r2SCAN on HSE06 geometries run on 4H-SiC, (Mg_Si + Si_C) complex, 4H polytype, charge +3, spin 1/2, on the quasi-cubic site of C and the quasi-cubic site of Si, about Cs symmetry, nucleus: C with 4 Si at 1.83 to 1.89 Å, 1.83 Å from the atom with the most spin, mean of 2 alike (remark: in a test radical the isotropic part was over 25% off the all-electron value) finished: isotropic HFCC for ¹³C = 18.1 MHz, axial component b of the carbon-13 hyperfine tensor (A∥ = a + 2b) = 5.00 MHz